Calculated properties

hexagonal Al$_3$Pt$_2$Sm [P6/mmm] | PBE | ΔE$_f$ -0.99 eV per atom
trigonal nickel pyrovanadate (Ni$_2$V$_2$O$_7$) [P-31m] | PBEsol, harmonic | lowest zone-centre optic phonon wavenumber calculated with PBEsol (negative when imaginary) 171 1/cm | highest Γ-point phonon frequency without LO-TO splitting (PBEsol) 841 1/cm | PBEsol frequency of the softest cell-doubling mode (negative values denote imaginary modes) 44 1/cm | PBEsol frequency of the most unstable phonon mode (negative, or 0 if no mode is unstable) 0 1/cm | maximum lattice vibrational frequency at the PBEsol level 995 1/cm | PBEsol mean phonon frequency ⟨ω⟩ 390 1/cm
rhombohedral NbLiN$_2$ [R-3m] | HSE06 | computed electronic band gap 1.80 eV
Ac2NiMnO6 [I4/m] | r2SCAN+U fit to orders | spin-wave bandwidth (total-energy mapping method) 245 meV | paramagnetic Curie temperature θ$_p$ by total-energy mapping of magnetic orders 432 K | spin stiffness D (fit to magnetic orderings) 158 meV Å²
hexagonal PtOs$_4$ [P6$_3$/mmc] | r2SCAN | ΔE$_f$ 0.06 eV per atom
rhombohedral RuPtF$_6$ [R-3] | r2SCAN | volumetric mass density 6.47 g/cm^3 | signed distance to the hull of all other phases (positive above) 84 meV atom⁻¹ | cohesive energy 3.74 eV per atom
K2O [P21/c] | r2SCAN | net magnetization 0.00 μB per atom
orthorhombic Ca(OH)$_2$·H$_2$O [Cmc2$_1$] | r2SCAN+D3 | ΔE$_f$ -1.66 eV per atom
perovskite FeCeO$_3$ | r2SCAN | ΔE$_f$ -2.77 eV per atom
hexagonal TcPaP [P6$_3$/mmc] | r2SCAN+rVV10 | ΔE$_f$ -0.84 eV per atom
spinel cobalt gallate | r2SCAN+U | volumetric mass density 5.98 g/cm^3 | signed distance to the hull of all other phases (positive above) -50 meV atom⁻¹
orthorhombic Mn$_2$CuPbAgTe$_4$ [Fmm2] | r2SCAN | volume per atom 31.3 Å³/atom
monoclinic BiPbNaTe$_3$ [Cm] | r2SCAN | ΔE$_f$ -0.58 eV per atom
GdPtBe [Pnma] | r2SCAN | volume per atom 17.8 Å³/atom
P4O9 [R3] | PBE | volume per atom 19.3 Å³/atom
monoclinic cobalt diarsenide | PBE | ΔE$_f$ -0.32 eV per atom; vs experimental value: formation enthalpy -92.1 kJ/mol